{"formula": "monoclinic HfWTi2O8", "sg": "C2, No. 5", "case": "neutral native hafnium interstitial, 36 atoms per supercell, pure elements as reference", "xc": "GGA-PBEsol", "remark": "doubtful", "E_f [eV]": -0.27}
{"formula": "hexagonal Zr6MnSn2", "sg": "P-62m, No. 189", "case": "neutral zirconium vacancy defect (13-fold site), 27 atoms per supercell, pure elements as reference", "xc": "MACE-MPA-0 (machine-learned potential)", "remark": "doubtful: it relaxed to a cell whose proportions differ from the given one's by over 8%", "E_f [eV]": 2.33}
{"formula": "MgCd2HgTe4", "sg": "Amm2", "case": "neutral Mg vacancy, 32-atom cell, from the pure elements", "xc": "HSE06", "remark": "doubtful: it includes the strain energy of another functional's geometry", "E_f [eV]": 4.41}
{"formula": "orthorhombic La5Rh2Bi", "sg": "Fmmm, No. 69", "case": "neutral rhodium-on-bismuth antisite defect, 32 atoms per supercell, pure elements as reference", "xc": "GGA-PBEsol", "E_f [eV]": 1.24}
{"formula": "monoclinic Bi2InSe4Cl", "sg": "C2/m, No. 12", "case": "neutral selenium vacancy defect (next to 2 Bi and 1 In), 24 atoms per supercell, pure elements as reference", "xc": "GGA-PBEsol", "E_f [eV]": 1.75}
{"formula": "orthorhombic Ti2PtPd", "sg": "Cmmm, No. 65", "case": "neutral interstitial oxygen, 32 atoms per supercell, pure elements as reference", "xc": "GGA-PBEsol", "E_f [eV]": -3.21}
{"formula": "tetragonal Ba2MnPt3Sn4", "sg": "P-4m2, No. 115", "case": "neutral tin vacancy defect (site 1 of 3), 30 atoms per supercell, pure elements as reference", "xc": "GGA-PBEsol", "E_f [eV]": 2.27}
{"formula": "HPN2", "sg": "P212121", "case": "neutral N vacancy (3-fold site), 32-atom cell, from the pure elements", "xc": "mBEEF", "remark": "doubtful: it includes the strain energy of another functional's geometry", "E_f [eV]": 3.23}